| Formula | Case | Theory | Remark | Result |
|---|---|---|---|---|
| fluorinated wz-ZnO(10-10), 11.9 F nm⁻² | ligand transfer F* + SiCl(CH3)3 → Cl* + SiF(CH3)3, which hands Cl to a top Zn atom (originally bonded to 4 F and 1 O), simulation cell with a 1.34 nm² cross-section parallel to the surface | r2SCAN+rVV10 | this method missed its lab check on barriers; the surface is metastable, as it has a lower form | energy barrier from the adsorbed state 0.65 eV; ΔETS (relative to the separated reactants) -0.06 eV; activation energy of the reverse reaction, measured from the adsorbed products 1.13 eV; overall energy barrier, desorption included (largest energy rise from any state to any later state) 0.65 eV |
| amorphous Si3N4 with 4.3 NH2 and 4.3 NH per nm² | reaction [C2H3O2]* + Hf(NEtMe)4 → NEtMe* + [C2H3O2]Hf(NEtMe)3 (Hf(NEtMe)4 = tetrakis(ethylmethylamido)hafnium) at a full inhibitor layer of acetic acid (bound by AcOH + NH2* → C2H3O2* + NH3; 4.3 per nm²), 1.16 nm² cell | ωB97M-V//r2SCAN+rVV10 | not checked against measurements; crowded by its periodic images; from a constrained structure, not a true saddle; its edge-sharing tetrahedra may be unusually reactive; one patch of a glass that a learned potential made; the slab has a lower form | reaction barrier from the adsorbed state 2.40 eV |
| (101)-oriented α-cristobalite SiO2 with 4.9 single surface silanol groups per square nanometer | etch step (*O)3SnF + HCl(g) → (*O)2SnClF···*OH (HCl adding across the Sn-O back bond; Sn in place of the reacting Si atom), computational cell spanning 1.63 nm² in the surface plane | rev-vdW-DF2//r2SCAN+rVV10 | r2SCAN+rVV10 missed its lab check on barriers | activation energy Ea with respect to the adsorbed reactant state 0.24 eV; ΔETS vs. isolated reactants -0.23 eV; backward barrier 0.74 eV |
| W(110) with 0.9 F/nm² on the terrace | etch step *WF + *F → WF2(g) (the W is an adatom, and takes F from the terrace), simulation cell with a 1.13 nm² cross-section parallel to the surface | r2SCAN+rVV10 | not checked against measurements | activation energy barrier 0.57 eV; activation energy of the reverse reaction, measured from the adsorbed products 0.80 eV; overall energy barrier, desorption included (largest energy rise from any state to any later state) 6.52 eV |
| Si(100)-(2×1):H, one H per surface dimer atom | reaction Si-H* + AlCl3 → Si-AlCl2* + HCl (ligand exchange on a hydrogen-ended surface), cell cross-section 1.18 nm² parallel to the surface | RPBE//r2SCAN+rVV10 | not checked against measurements | energy barrier measured from the adsorbed state 1.44 eV; energy of the transition state above the separated reactants 1.50 eV; reverse reaction barrier relative to the adsorbed product state 0.41 eV; overall activation energy, largest rise from any state to a later one, with desorption included 1.50 eV |
| OH-covered a-HfO2 with 6.7 OH nm⁻² | reaction O-H* + O-Hf(NEtMe)3* → (O)2Hf(NEtMe)2* + HNEtMe (later ligand exchange; following O-H* + Hf(NEtMe)4 → O-Hf(NEtMe)3* + HNEtMe; the grafted Hf is bonded to two O and one OH of the surface), cell cross-section 1.19 nm² parallel to the surface | r2SCAN+rVV10 | this method missed its lab check on barriers; one patch of a glass that a learned potential made | E_act, measured from the start of the reaction coordinate 0.26 eV; reverse reaction barrier relative to the adsorbed product state 0.39 eV |
| H/Ge(001)-(2×1) with ε∥ = +1.5% | reaction H* + H* → H2(g) (recombinative desorption) at neighbouring atoms of two dimers in one row (Ge-H and Ge-H), cell cross-section 2.64 nm² parallel to the surface | HSE06-D3(BJ)//r2SCAN+rVV10 with a ωB97M-V cluster correction | r2SCAN+rVV10 missed its lab check on barriers | barrier height 2.24 eV |
| Si(110) with H termination away from the reaction site | reaction SiH3* + H* → SiH2* + H2(g) (elimination from an adsorbed fragment; the group's H leaves with the other site's H) at two bonded surface atoms (Ge-SiH3 and Ge-H), cell cross-section 1.25 nm² parallel to the surface | HSE06-D3(BJ)//r2SCAN+rVV10 | not checked against measurements; may be too high, as the path was followed without spin | barrier height 2.26 eV |